First-principles data

According to PBEsol, the band of the antisymmetric N-C stretch of CH3 bonded to N (mixed with the rock of CH3 bonded to N; skeletal bend at HfH bonded to five C, N and O; one mode per cell) at the reacting site after the step O-Hf(C5H5)(NMe2)2* → O-HfH(C5H5)(NMe2)* + MeN=CH2 (earlier: HfCp(NMe2)3 binds at O-H and loses NMe2 as HNMe2) on α-cristobalite SiO2(101) slab bearing 4.9 single silanols (≡Si-OH) per square nanometer of surface (lateral cell size 1.6 nm²) (remark: not checked against measurements; the product may have lower forms) has an infrared intensity (per cell, field normal to the surface) of 16 km/mol. At the rev-vdW-DF2 level, the band of the bend of NH bonded to Hf and Si (mixed with the symmetric N-C stretch of CH3 bonded to N; one mode per cell) at the reacting site after the step N-H* + Hf(NMe2)4 → N-Hf(NMe2)3* + HNMe2 on β-Si3N4(0001) with 6.0 NH2 and 6.0 NH per nm² (1.5 nm² cell) (remark: not checked against measurements; the product may have lower forms) shows an infrared intensity (per cell, field normal to the surface) of 140 km/mol.